monoclinic Ac1 Al1 O4 Sr1 in C2/m was studied in a symmetry test for piezoelectricity, where its magnitude of the longitudinal piezoelectric coefficient d_33 along c equals 0.0 pC/N, its max. k_t² equals 0.0 %, its largest d_33 over all crystal orientations equals 0.0 pC/N, its highest longitudinal piezoelectric stress constant equals 0.00 C/m², its highest e31,f of a substrate-clamped film equals 0.00 C/m² and its maximum longitudinal piezoelectric voltage coefficient equals 0 mV m/N.

rhombohedral Ca3 Mg3 O12 Te2 in R3 was studied in r²SCAN, for one domain at 0 K, where its magnitude of the longitudinal piezoelectric coefficient d_33 along c equals 13.2 pC/N.

Within r²SCAN+rVV10, for one domain at 0 K, Li2HgSBr2 in Cmc21 is found to have a magnitude of the longitudinal piezoelectric coefficient d_33 along c of 9.1 pC/N.

Within a symmetry test for piezoelectricity, cotunnite-type barium bromochloride is found to have a magnitude of the longitudinal piezoelectric coefficient d_33 along c of 0.0 pC/N, a max. k_t² of 0.0 %, a largest d_33 over all crystal orientations of 0.0 pC/N, a highest longitudinal piezoelectric stress constant of 0.00 C/m², a maximum longitudinal piezoelectric voltage coefficient of 0 mV m/N and a hydrostatic piezoelectric strain constant of 0.0 pC/N.